Simulation summary

K₄Cu₂PSb [Amm2] by r²SCAN → G_VRH 10.21 GPa, VRH-averaged elastic modulus E 26.67 GPa, polycrystalline Poisson's ratio ν (Hill average) 0.306, vL (polycrystal) 3.446 km/s, transverse acoustic velocity vT in polycrystalline form 1.822 km/s
PdCo₄ [I4/m] by PET-OMat-S (machine-learned potential) → G_VRH 77.50 GPa, VRH-averaged elastic modulus E 201.2 GPa, elastic tensor component C11 252.2 GPa, elastic tensor component C12 109.7 GPa, elastic tensor component C13 137.9 GPa, elastic tensor component C33 221.7 GPa
C2H7ClN4O4Te [P-1] by MACE-MPA-0+D3(BJ) (machine-learned potential) → G_VRH 7.01 GPa, VRH-averaged elastic modulus E 18.83 GPa, polycrystalline Poisson's ratio ν (Hill average) 0.342
Hf₃V [Cmcm] by PET-OMat-S (machine-learned potential) → G_VRH 21.11 GPa, VRH-averaged elastic modulus E 59.35 GPa, polycrystalline Poisson's ratio ν (Hill average) 0.406, vL (polycrystal) 3.332 km/s, transverse acoustic velocity vT in polycrystalline form 1.328 km/s, elastic-constant Debye temperature TD 164.1 K
BaZrSe₃ [I4/mcm] by N12 → G_VRH 26.49 GPa, VRH-averaged elastic modulus E 69.55 GPa, elastic tensor component C11 91.31 GPa, elastic tensor component C12 38.56 GPa, elastic tensor component C13 44.77 GPa
La₂Ni₄AlSi₃ [P4̄m2] by PET-OMat-S (machine-learned potential) → G_VRH 48.91 GPa, VRH-averaged elastic modulus E 128.8 GPa, elastic tensor component C11 191.2 GPa, elastic tensor component C12 63.26 GPa, elastic tensor component C13 97.86 GPa, elastic tensor component C33 155.9 GPa
Cu4SnSb [P4mm] by SevenNet-l3i5 (machine-learned potential) → G_VRH 17.43 GPa, VRH-averaged elastic modulus E 49.31 GPa, elastic tensor component C11 126.7 GPa, elastic tensor component C12 68.00 GPa, elastic tensor component C13 88.09 GPa, elastic tensor component C33 130.7 GPa
NaPbLaBr₆ [P3] by PBEsol → G_VRH 15.26 GPa, VRH-averaged elastic modulus E 40.02 GPa, elastic tensor component C11 51.50 GPa, elastic tensor component C12 23.54 GPa, elastic tensor component C13 29.74 GPa
ScMoN₂ [R3̄m] by PET-OMAD-S (machine-learned potential) → G_VRH 158.2 GPa, VRH-averaged elastic modulus E 398.4 GPa, elastic tensor component C11 474.2 GPa, elastic tensor component C12 143.1 GPa, elastic tensor component C13 201.4 GPa, elastic tensor component C33 442.0 GPa
MnNi₅Ga₆ [Immm] by PET-OMat-S (machine-learned potential) (remark: not the ground state) → G_VRH 35.18 GPa, VRH-averaged elastic modulus E 97.40 GPa, polycrystalline Poisson's ratio ν (Hill average) 0.384, vL (polycrystal) 4.682 km/s, transverse acoustic velocity vT in polycrystalline form 2.030 km/s, elastic-constant Debye temperature TD 294.7 K
U3Fe2NiAl3 [P-62m] by MACE-MPA-0 (machine-learned potential) → G_VRH 44.45 GPa, VRH-averaged elastic modulus E 118.1 GPa, elastic tensor component C11 149.8 GPa, elastic tensor component C12 80.76 GPa, elastic tensor component C13 97.52 GPa, elastic tensor component C33 203.8 GPa
Pd6AuCu2Sn3 [Pmmm] by SevenNet-0 (machine-learned potential) → G_VRH 21.64 GPa, VRH-averaged elastic modulus E 61.56 GPa, polycrystalline Poisson's ratio ν (Hill average) 0.422, vL (polycrystal) 3.799 km/s, transverse acoustic velocity vT in polycrystalline form 1.392 km/s, elastic-constant Debye temperature TD 185.4 K
Ca₂MgO₃ [P3̄m1] by rigid-ion Morse (force field) → G_VRH 63.57 GPa, VRH-averaged elastic modulus E 164.1 GPa, elastic tensor component C11 193.6 GPa, elastic tensor component C12 96.58 GPa, elastic tensor component C13 93.11 GPa, elastic tensor component C33 223.0 GPa
CuTi2Sb3 [P-4m2] by PET-OMAD-S (machine-learned potential) → G_VRH 47.94 GPa, VRH-averaged elastic modulus E 123.9 GPa, elastic tensor component C11 140.2 GPa, elastic tensor component C12 86.75 GPa, elastic tensor component C13 68.46 GPa, elastic tensor component C33 165.3 GPa
Co₃AgCu₄ [P2/m] by EAM (force field) → G_VRH 39.15 GPa, VRH-averaged elastic modulus E 106.7 GPa, polycrystalline Poisson's ratio ν (Hill average) 0.362, vL (polycrystal) 4.483 km/s, transverse acoustic velocity vT in polycrystalline form 2.084 km/s, elastic-constant Debye temperature TD 301.8 K
AgHg2InSe2S2 [P1] by PET-OMat-S (machine-learned potential) → G_VRH 15.28 GPa, VRH-averaged elastic modulus E 41.24 GPa, maximum zone-centre phonon frequency ω_max of the modelled cell 275.4 cm⁻¹, total energy with respect to the Fmm2-ordered phase -0.343 meV atom⁻¹, polycrystalline Poisson's ratio ν (Hill average) 0.350, vL (polycrystal) 3.243 km/s
Cs₂LiTiCl₆ [P3̄m1] by SevenNet-0 (machine-learned potential) → G_VRH 4.36 GPa, VRH-averaged elastic modulus E 11.67 GPa, elastic tensor component C11 19.42 GPa, elastic tensor component C12 9.79 GPa, elastic tensor component C13 4.83 GPa, elastic tensor component C33 32.14 GPa
LiVPtZn [F-43m] by PBEsol → G_VRH 71.53 GPa, VRH-averaged elastic modulus E 186.5 GPa, elastic tensor component C11 201.3 GPa, elastic tensor component C12 136.5 GPa, elastic tensor component C44 120.6 GPa, polycrystalline Poisson's ratio ν (Hill average) 0.303
P₂Te₃ [P3̄m1], cell parameters taken from As₂Te₃ by vdW-DF2 → G_VRH 8.02 GPa, VRH-averaged elastic modulus E 19.84 GPa, polycrystalline Poisson's ratio ν (Hill average) 0.237
Mg₃BeN₂O [P4/mmm] by r²SCAN → G_VRH 78.14 GPa, VRH-averaged elastic modulus E 196.9 GPa, elastic tensor component C11 302.4 GPa, elastic tensor component C12 21.78 GPa, elastic tensor component C13 62.10 GPa
PaAsTe [P4/nmm] by SevenNet-l3i5 (machine-learned potential) → G_VRH 28.78 GPa, VRH-averaged elastic modulus E 75.95 GPa, elastic tensor component C11 97.60 GPa, elastic tensor component C12 56.83 GPa, elastic tensor component C13 51.59 GPa, elastic tensor component C33 116.1 GPa
BaAl2ZrO6 [R-3] by PBEsol → G_VRH 54.13 GPa, VRH-averaged elastic modulus E 140.0 GPa, elastic tensor component C11 264.9 GPa, elastic tensor component C12 84.72 GPa, elastic tensor component C13 40.55 GPa
elpasolite Cs₂NaInBr₆ by r²SCAN → G_VRH 10.74 GPa, VRH-averaged elastic modulus E 27.10 GPa, elastic tensor component C11 37.24 GPa, elastic tensor component C12 9.79 GPa, elastic tensor component C44 9.11 GPa
C₇H₃F₂As [P2₁/m] by r²SCAN+D3(BJ) → G_VRH 3.04 GPa, VRH-averaged elastic modulus E 8.05 GPa, polycrystalline Poisson's ratio ν (Hill average) 0.325
CaLaAuSSe2 [Cmcm] by r²SCAN → G_VRH 18.69 GPa, VRH-averaged elastic modulus E 50.21 GPa, polycrystalline Poisson's ratio ν (Hill average) 0.344, vL (polycrystal) 3.535 km/s, transverse acoustic velocity vT in polycrystalline form 1.726 km/s
HfTa₃Zn₈ [P3m1] by MACE-MPA-0 (machine-learned potential) → G_VRH 72.07 GPa, VRH-averaged elastic modulus E 186.3 GPa, elastic tensor component C11 249.9 GPa, elastic tensor component C12 103.0 GPa, elastic tensor component C13 103.2 GPa, elastic tensor component C33 228.6 GPa
CdHg₃STe₃ [Amm2] by MACE-MPA-0 (machine-learned potential) → G_VRH 13.74 GPa, VRH-averaged elastic modulus E 36.55 GPa, polycrystalline Poisson's ratio ν (Hill average) 0.331, vL (polycrystal) 2.815 km/s, transverse acoustic velocity vT in polycrystalline form 1.417 km/s, elastic-constant Debye temperature TD 145.7 K
HgInPS [R3m], on the lattice of HgInPSe by PET-OMat-S (machine-learned potential) → G_VRH 23.24 GPa, VRH-averaged elastic modulus E 57.92 GPa, elastic tensor component C11 69.67 GPa, elastic tensor component C12 19.78 GPa, elastic tensor component C13 18.92 GPa, elastic tensor component C33 89.79 GPa
LaCo₄Si [Cmmm] by MACE-MPA-0 (machine-learned potential) → G_VRH 42.78 GPa, VRH-averaged elastic modulus E 115.5 GPa, polycrystalline Poisson's ratio ν (Hill average) 0.350, vL (polycrystal) 4.886 km/s, transverse acoustic velocity vT in polycrystalline form 2.349 km/s, elastic-constant Debye temperature TD 323.4 K
Mg₅Sc₃ [I4/mmm] by MACE-MPA-0 (machine-learned potential) → G_VRH 26.02 GPa, VRH-averaged elastic modulus E 66.09 GPa, elastic tensor component C11 95.44 GPa, elastic tensor component C12 9.04 GPa, elastic tensor component C13 41.38 GPa, elastic tensor component C33 57.04 GPa
BaLa₂Hg₄ [Immm] by SevenNet-l3i5 (machine-learned potential) → G_VRH 12.51 GPa, VRH-averaged elastic modulus E 33.80 GPa, polycrystalline Poisson's ratio ν (Hill average) 0.351, vL (polycrystal) 2.490 km/s, transverse acoustic velocity vT in polycrystalline form 1.193 km/s, elastic-constant Debye temperature TD 124.7 K
TaCo₃B₂ [P6/mmm] by PET-OMat-S (machine-learned potential) → G_VRH 161.7 GPa, VRH-averaged elastic modulus E 405.6 GPa, elastic tensor component C11 452.4 GPa, elastic tensor component C12 135.2 GPa, elastic tensor component C13 210.9 GPa, elastic tensor component C33 463.3 GPa